Calculated properties

When a Zn atom (neighbours O at 1.93, 1.93, 2.04 and 2.05 Å; H at 1.74 Å; nearest metal In at 2.90 Å; 1.74 Å from the defect) at interstitial H (charge 0; as H on metal; nearest metals Zn at 1.7 Å, In at 2.4 Å, Ga at 2.5 Å, Ga at 2.6 Å and In at 3.0 Å) in InGaZnO4 (amorphous, quench rate = 3 K/ps) is calculated with HSE06 on r2SCAN geometries (remark: a learned potential made the glass; the isotropic part lacks core polarization; this form is never the stable one in HSE06), the ⁶⁷Zn isotropic hyperfine parameter A_iso is -60.0 MHz, the ⁶⁷Zn hyperfine coupling Axx (smallest-magnitude principal value) is -41.5 MHz, the zinc-67 principal hyperfine parameter A of intermediate magnitude is -64.4 MHz and the ⁶⁷Zn hyperfine tensor eigenvalue of greatest magnitude is -74.2 MHz.